DFT results

formula & symmetry & method & remark & result \\
\hline
Au2SnF8 & P-1, #2 & r2SCAN+SOC & The undoped crystal's own electrons and holes change the coefficient by 10 μV/K or more up to 10¹⁸ per cm³ at 900 K, and the second set's often at heavier doping and lower temperature too. Those values hang on the gap, and on giving electrons and holes the same relaxation time. r2SCAN usually makes a gap too narrow. HSE06 gives these bands a gap of 3.03 eV; The holes are so heavy that they may hop rather than move in bands, which the calculation assumes & undoped conductivity over relaxation time (900 K) 0.00018 ×10¹⁸ per Ω m s \\
CuZn2AlTe4 & I-42m, #121 & r2SCAN and r2SCAN+rVV10 & signs depend on the cell's orientation & ions' part of the Pockels coefficient (r41) -0.31 pm/V; ions' part of the Pockels coefficient (r63) -0.14 pm/V \\